First-principles data

WC run on ScBiAlGaO6 (space group R3) (remark: doubtful: it includes the strain energy of another functional's geometry) finished: energy of mixing from ScBiAl2O6 and ScBiGa2O6 in the R3 structure = 8.591 meV/atom